DFT results

Formula & Case & Theory & Remark & Result \\
\hline
InMe3 adsorbed on bare TaC(100) & coverage 0.78 per nm², intact & vdW-DF2 & the same calculation in r2SCAN+rVV10 missed its lab check & E_slab+ads − E_slab − E_ads,free -0.71 eV \\
H2O2 adsorbed on Rh(111) already carrying 3.0 PF3 adsorbates per square nanometre & A = 1.01 nm² & rev-vdW-DF2 & this method missed its lab check on clean surfaces & chemisorption or physisorption energy (negative if bound) -0.68 eV \\
AlH2(Me-amd) adsorbed on Al/Cu-terminated θ-CuAl2(101) & Me-amd: N,N'-dimethylacetamidinate & r2SCAN+rVV10//rev-vdW-DF2 & the same calculation in rev-vdW-DF2 missed its lab check & chemisorption or physisorption energy (negative if bound) -1.88 eV; formation energy referenced to solid Al and gas-phase CH4, NH3 and H2 2.88 eV \\
AlH3(N(CH3)3) adsorbed on Al/Ni-terminated NiAl(110) precovered with 2.1 PF3 per nm² & A = 0.94 nm² & r2SCAN+rVV10//rev-vdW-DF2 & the same calculation in rev-vdW-DF2 missed its lab check on clean surfaces & chemisorption or physisorption energy (negative if bound) -2.49 eV; adsorption energy penalty vs. the clean surface (positive = weaker binding) -0.15 eV \\
Al(C2H5)2Cl adsorbed on Al/Ru-terminated RuAl(110) & - & r2SCAN+rVV10//rev-vdW-DF2 & the same calculation in rev-vdW-DF2 missed its lab check; some starts fell apart, so it may be short-lived; the slab's lower magnetic state isn't used & chemisorption or physisorption energy (negative if bound) -2.72 eV; formation energy referenced to solid Al and gas-phase CH4, HCl and H2 -0.71 eV \\
Ir(100) surface with adsorbed Ir(acac)3 & acac: acetylacetonate & rev-vdW-DF2 & this method missed its lab check & chemisorption or physisorption energy (negative if bound) -3.12 eV; formation energy referenced to solid Ir and gas-phase CH4, H2O and H2 14.17 eV \\
SiF4 adsorbed on Si-terminated tetragonal WSi2(112) precovered with 9.6 F per nm² & 1.24 nm² cell & optB88-vdW//rev-vdW-DF2 & the same calculation in rev-vdW-DF2 missed its lab check on clean surfaces; the surface itself rearranges; may include a further rebuilding of the surface & chemisorption or physisorption energy (negative if bound) -0.43 eV; adsorption energy penalty vs. the clean surface (positive = weaker binding) -0.15 eV \\
acetic acid adsorbed on bare amorphous Al2O3 & undissociated, 0.90 molecules/nm² & HSE06-D3//r2SCAN+rVV10 & not checked against measurements; one small patch, and a learned potential made the glass; at best metastable, as a reacted form is lower in r2SCAN+rVV10 & E_slab+ads − E_slab − E_ads,free -1.87 eV \\
TiF4 on aluminum-terminated γ-TiAl(110) with a pre-existing hydrogen coverage of 8.8 atoms per nm² & A = 1.37 nm² & RPBE//rev-vdW-DF2 & the same calculation in rev-vdW-DF2 missed its lab check on clean surfaces & chemisorption or physisorption energy (negative if bound) -1.78 eV; adsorption energy penalty vs. the clean surface (positive = weaker binding) -0.29 eV \\
ScCp3 adsorbed on Al/Sc-terminated Al3Sc(111) precovered with 6.9 CH3 per nm² & A = 2.03 nm² & r2SCAN+rVV10//rev-vdW-DF2 & the same calculation in rev-vdW-DF2 missed its lab check on clean surfaces & chemisorption or physisorption energy (negative if bound) -0.63 eV \\
HCOOH adsorbed on Mo(321) precovered with 10.8 F per nm² & 1.11 nm² cell & RPBE//rev-vdW-DF2 & the same calculation in rev-vdW-DF2 missed its lab check on clean surfaces & chemisorption or physisorption energy (negative if bound) 0.22 eV; adsorption energy penalty vs. the clean surface (positive = weaker binding) 1.28 eV \\
MoCl5 adsorbed on the N(CH3)2-precovered Si-terminated Mo3Si(110) surface (3.0 N(CH3)2/nm²) & A = 1.35 nm² & RPBE//rev-vdW-DF2 & the same calculation in rev-vdW-DF2 missed its lab check on clean surfaces; the layer rearranges into a higher form than its reference, and a lower one may exist & chemisorption or physisorption energy (negative if bound) -0.58 eV \\
adsorbed CH4 on NiSi(111) (mixed Ni/Si termination, CH3 precoverage 5.2 nm⁻²) & A = 1.16 nm² & r2SCAN+rVV10//rev-vdW-DF2 & the same calculation in rev-vdW-DF2 missed its lab check on clean surfaces & chemisorption or physisorption energy (negative if bound) -0.17 eV; adsorption energy penalty vs. the clean surface (positive = weaker binding) -0.01 eV \\
enol-form hfacH on a clean GaAs(110) surface & undissociated, 0.74 molecules/nm² & RPBE-D3//r2SCAN+rVV10 & the same calculation in r2SCAN+rVV10 missed its lab check & E_slab+ads − E_slab − E_ads,free -0.41 eV \\
SiH2Cl2 adsorbed on Ru/Si-terminated CsCl-type RuSi(110) precovered with 7.2 Cl per nm² & 0.97 nm² cell & rev-vdW-DF2 & this method missed its lab check on clean surfaces; the layer rearranges into a higher form than its reference, and a lower one may exist & chemisorption or physisorption energy (negative if bound) -0.60 eV \\
N2 on the fully Si–Cl terminated Si(111) surface & undissociated, 0.87 molecules/nm² & RPBE-D3//r2SCAN+rVV10 & not checked against measurements & E_slab+ads − E_slab − E_ads,free -0.09 eV \\